Simulation summary

MACE-MPA-0 (machine-learned potential) predicts that monoclinic InAlO$_{3}$ in C2/m has an E$_{form}$ of -2.32 eV/atom.